Ge1 O4 Ti1 in #44, (100) surface, 7.4 Å thick film by PET-OMat-S (machine-learned potential) => γ$_{surf}$ 0.4 J/m^2
O3 Ru1 Sr1 in #63, neutral ruthenium vacancy (V$_{Ru}$), relative to the pure elements, supercell of 30 atoms by PBEsol => defect formation energy 2.6 eV